Formula	Space group	Theory	Absorption of a small sphere in water (400 to 700 nm) [μm²/μm³]	Absorption of a small sphere in water (700 to 1350 nm) [μm²/μm³]
Ca4Pd2PtAg	R-3m	r2SCAN	35	4.0
CaNiSb	Pnma	r2SCAN	15	12